{"compound": "bare NiSi(010), in the setting Pnma, whose b is the shortest axis", "system": "surface Ni atom (bonded to 4 Si, and to N of the adsorbate; 0.4 Å above the adsorbate-free surface's top heavy atom) beside intact adsorbed Ta(NMe2)5, coverage 0.44 per nm²", "method": "RPBE ΔSCF on r2SCAN+rVV10 geometries", "remark": "its lab check passed, but had no case like this; the thin slab distorts; the surface is metastable, as it has a lower form; at best metastable, as a reacted form is lower", "ΔEB(Ni 2p3/2) relative to the substrate line [eV]": -0.78}